Simulation summary

Compound & Symmetry & Case & Method & Remark & Result \\
\hline
ordered Ge0.5Si0.5O2 & P-42_1m & (001)-plane biaxial strain: -0.8% & r²SCAN & - & direction-averaged hole mass m_h (harmonic mean) 1.260 m₀; strain energy 1.900 meV per atom; average in-plane stress (σ_xx + σ_yy)/2 (tensile > 0) -3.990 GPa \\
UCs2O2I4 & C2/m & - & GGA-PBEsol & - & K_0 9 GPa \\
LiO2Cl & Cmcm & - & DD-RSH-CAM & - & calculated minimum direct band gap 7.549 eV \\
Hf2Ti2Mn3Ir & Pmmm & +1.6% biaxial strain in the (100) plane & GGA-PBEsol & - & average DOS within approximately ±0.2 eV of the Fermi level 0.794 states/eV per atom; spin polarization ratio near the Fermi energy -45.11 %; maximum local spin moment 0.626 Bohr magnetons; strain energy 8.195 meV per atom; average in-plane stress (σ_xx + σ_yy)/2 (tensile > 0) 5.528 GPa \\
ordered Ga0.5Al0.5Te0.125Se0.875 & P3m1 & (0001)-plane biaxial strain: +1.5% & rev-vdW-DF2 & - & volume 26.2 Å³ per atom \\
In3Au4Sb & Cmmm & - & HSE & doubtful: it includes the strain energy of another functional's geometry & ΔE_f -0.09 eV atom⁻¹ \\
PtVTa5Sb & Pmm2 & - & HSE & - & volume 17.4 Å³ per atom \\
Al2Ga5N7 & Imm2 & ordered, space group Imm2, 43% unlike pairs & GFN1-xTB (tight binding) & - & volume 12.8 Å³ per atom \\
SnVS2Se2 & Pm & (100)-plane biaxial strain: +1.5% & LDA & - & volume 20.7 Å³ per atom \\
Nb2Co5NiAl4 & I4/mmm & - & GGA-PBEsol & - & K_0 202 GPa \\
RhSc2Mg & P4/mmm & - & HSE12s & - & elastic stiffness c44 60.72 GPa; Poisson's ratio (Voigt–Reuss–Hill average) 0.310; longitudinal wave speed c_L in a polycrystal 5.119 km s⁻¹; transverse elastic wave velocity in the polycrystal 2.688 km s⁻¹; Debye temperature from elastic constants 330.6 K \\
Cu4PdU & F-43m & - & optB86b-vdW & - & calculated minimum direct band gap 0.260 eV \\